r2SCAN+rVV10 predicts that the ligand transfer F* + Al(C2H5)3 → C2H5* + AlF(C2H5)2, which hands C2H5 to a top La atom (originally bonded to 9 F) on (0001) LaF3 surface (1.33 nm^2 surface supercell) has a QTAIM charge of the reacting La atom in the transition state of 2.30 e, a QTAIM charge of the reacting F atom in the transition state of -0.89 e, a QTAIM charge of the reacting Al atom in the transition state of 2.43 e and a QTAIM charge of the reacting C atom in the transition state of -0.49 e.